Simulation summary

Li migration by the interstitial mechanism in MgO (rock-salt, charge +1) was studied in CCSD(T) embedded in RPA+ (remark: this method missed its lab check), where its E$_m$ (3D) equals 1.45 eV.
Within DD-RSH-CAM, Ga vacancy in RuGa2 [Fddd] is found to have an acceptor level (0/-) above E$_v$ of 0.00 eV, an acceptor level (0/-) below E$_c$ of 0.32 eV, a double acceptor level (-/2-) above E$_v$ of 0.00 eV, a double acceptor level (-/2-) below E$_c$ of 0.32 eV, a triple acceptor level (2-/3-) above E$_v$ of 0.00 eV and a triple acceptor level (2-/3-) below E$_c$ of 0.32 eV.
Within r2SCAN+rVV10, C$_8$H$_8$Br$_2$CoN$_2$S$_2$(0 1 0) surface [C2/c] (terminated by 2 Br, with 4 H beneath, from the bulk band edges) is found to have an E$_{vac}$ − E$_{VBM}$ of 6.0 eV.
Within r2SCAN meta-GGA, a neutral Mn vacancy in antiperovskite Mn3RhN [Pm-3m] (Mn-rich) is found to have a ΔE$_f$ of 1.7 eV.
Within r2SCAN+U+rVV10, the (010) surface of Cs5FeO4 [P21/c] (ending in Cs over Cs and Cs, from the bulk band edges) (remark: The ionisation energy lies outside the usual range, so it may be wrong) is found to have an E$_{vac}$ − E$_{VBM}$ of 1.7 eV.
Within r2SCAN with HSE06 band edges, a N monovacancy (VN) in InGaN$_2$ [Pmc2$_1$] (2b site (0.5, 0.36, 0.14), in equilibrium with the compound's decomposition products) (remark: further charges may be stable) is found to have a formation energy in the +1 charge state with the Fermi level at the valence band maximum of -0.03 eV and a formation energy in the 0 charge state with the Fermi level at the valence band maximum of 1.54 eV.
A Cd monovacancy (VCd) in MgCdTe$_2$ [Pmn2$_1$] was studied in r2SCAN+rVV10 with HSE06 band edges, where its emission FWHM at room temperature for electron capture in charge state -1 equals 0.32 eV.
Within r2SCAN with HSE06 band edges, interstitial H in Ir2S3 [Pbcn] (remark: further charges may be stable) is found to have an unpaired-electron count n$_{unp}$ at a net charge of +1 of 0.00 and an unpaired-electron count n$_{unp}$ at a net charge of 0 of 1.